bare ruthenium(0001), reaction Ru(chd)(CO)3 → Ru(chd)(CO)2* + CO* (Ru(chd)(CO)3 = tricarbonyl(1,3-cyclohexadiene)ruthenium) at a full inhibitor layer of 3-hexyne (bound by hexyne → C6H9* + ½ H2; 3.2 per nm²), 1.57 nm² periodic slab model / r²SCAN+rVV10 (remark: not checked against measurements) / reaction energy with the products still adsorbed, referenced to the separated reactants -0.47 eV
amorphous TiO<sub>2</sub> with 4.1 OH/nm², reaction O-H* + Ti(NMe2)4 → O-Ti(NMe2)3* + HNMe2 (Ti(NMe2)4 = tetrakis(dimethylamido)titanium) at a full inhibitor layer of bis(dimethylamino)dimethylsilane (bound by SiMe2(NMe2)2 + H* → SiC4H12N* + C2H7N; 2.0 per nm²), less one molecule per cell,, 1.46 nm² periodic slab model / HSE06-D3(BJ)//r²SCAN+rVV10 (remark: not checked against measurements; one patch of a glass that a learned potential made) / reaction energy with the products still adsorbed, referenced to the separated reactants -1.69 eV / ΔE<sub>r</sub> for non-interacting reactants going to non-interacting products -1.24 eV
the reaction HCOOH* → HCO* + OH* on Mo(110) precovered with 10.7 F per nm², 1.12 nm² cell / r²SCAN+rVV10//rev-vdW-DF2 (remark: not checked against measurements; the layer rearranges into a higher form than its reference, and a lower one may exist; the layer has a lower arrangement that the search missed) / ΔE<sub>rxn</sub> (species adsorbed separately) -1.70 eV
the reaction CCH2CH2C* + O* → CCH2CHC* + OH* on Ir(111) / r²SCAN+rVV10//rev-vdW-DF2 (remark: not checked against measurements) / ΔE<sub>rxn</sub> (species adsorbed separately) 0.45 eV